DFT results

Crystal  Space group  System  Method  Remark  Result
α-quartz SiO2  P3221  S on O's site next to Zr on Si's site, net spin 0 μB at charge 0 and 1 μB at charge -1  HISS  such barriers missed their lab check, and real ones can be far lower  classical activation energy for electron capture at charge 0, from the CC diagram 0.00 eV; Marcus barrier for electron capture in charge state 0 0.00 eV
monoclinic HfO2  P21/c  Sn on Hf's site next to interstitial H, net spin 1 μB at charge 0 and 0 μB at charge -1, in a metastable form at charge 0  HISS  one charge is never the lowest (negative U); it has rearranged away from the named sites; one vibration describes it poorly; such barriers missed their lab check, and real ones can be far lower  classical activation energy for electron capture at charge 0, from the CC diagram 0.38 eV; Marcus barrier for electron capture in charge state 0 0.26 eV
β-Ga2O3  C2/m  interstitial H next to interstitial O, net spin 1 μB at charge 0 and 0 μB at charge -1, in a metastable form at charge -1  HSE06 hybrid DFT  one charge is never the lowest (negative U); the host also self-traps holes; from an extrapolated curve; such barriers missed their lab check, and real ones can be far lower  classical hole trapping barrier from configuration-coordinate potential energy curves, defect charge -1 before capture 0.17 eV
wurtzite GaN  P63mc  Fe on Ga's site next to Sn on Ga's site, net spin 5 μB at charge +1 and 4 μB at charge 0, in a metastable form at charge 0  HSE06 hybrid DFT  such barriers missed their lab check, and real ones can be far lower  classical activation energy for electron capture at charge +1, from the CC diagram 0.10 eV; Marcus barrier for electron capture in charge state +1 0.08 eV; classical hole trapping barrier from configuration-coordinate potential energy curves, defect charge 0 before capture 1.31 eV; non-radiative hole-capture barrier by Marcus theory, starting from charge state 0 1.36 eV
4H-silicon carbide  -  complex formed by substitutional S on the C site and substitutional Ge on the Si site (S_{C}–Ge_{Si}), on the hexagonal C and hexagonal Si sites, net moment 0 μB at charge +2 and 1 μB at charge +1  HISS  the pair isn't bound at some charges; such barriers missed their lab check, and real ones can be far lower  classical hole trapping barrier from configuration-coordinate potential energy curves, defect charge +1 before capture 1.82 eV
diamond cubic silicon  -  complex formed by interstitial O and a Zn substitutional (O_{i}–Zn_{Si}), net magnetization 0 μB (q = 0), 1 μB (q = -1), metastable geometry for q = 0  r2SCAN meta-GGA  from an extrapolated curve; such barriers missed their lab check, and real ones can be far lower  classical activation energy for electron capture at charge 0, from the CC diagram 0.00 eV
HZO (HfZrO4)  Pc  substitutional C on the O site (C_{O}), on the O site with 2 Hf + 2 Zr neighbours at a mean 2.19 Å, and after electron capture on the O site with 2 Hf + 2 Zr neighbours at a mean 2.19 Å, net spin 0 μB at charge +4 and 1 μB at charge +3, metastable at charge +3  r2SCAN meta-GGA  it has rearranged away from the named sites; the carrier changes its orbital on the way; from an extrapolated curve; such barriers missed their lab check, and real ones can be far lower  classical activation energy for electron capture at charge +4, from the CC diagram 0.00 eV; Marcus barrier for electron capture in charge state +4 0.01 eV
rutile (titanium dioxide)  -  substitutional Ir on the Ti site (Ir_{Ti}), overall spin moment 0 μB when the defect charge is -1, 1 μB when it is -2  DD-r²SCAN  depends on the cell's size; from an extrapolated curve; such barriers missed their lab check, and real ones can be far lower  classical activation energy for electron capture at charge -1, from the CC diagram 0.03 eV; Marcus barrier for electron capture in charge state -1 0.04 eV
IGZO (InGaZnO4)  P2/m  Zn vacancy defect (Vac_{Zn}), no cation disorder, net spin moment 0 μB in charge state 0 and 1 μB in charge state -1, charge state 0 being a metastable configuration  DD-r²SCAN  one charge is never the lowest (negative U); may be a broken-symmetry spin state; the carrier's state changes on the way, so the curve is extrapolated; the carrier changes its orbital on the way; from an extrapolated curve; such barriers missed their lab check, and real ones can be far lower  classical activation energy for electron capture at charge 0, from the CC diagram 0.53 eV